Task: estimate the DFT-PBEsol result for Ru<sub>2</sub>FeV (Fm-3m, cubic) (on the lattice of Ru2FeSn).
Answer: elastic constant C<sub>12</sub> 98.27 GPa, elastic constant C<sub>44</sub> 83.55 GPa, largest on-site spin moment 3.191 Bohr magnetons, Poisson's ratio from the Hill-averaged bulk and shear moduli 0.272, longitudinal acoustic velocity (polycrystalline average) 5.350 km s⁻¹ and polycrystalline shear wave velocity 2.996 km s⁻¹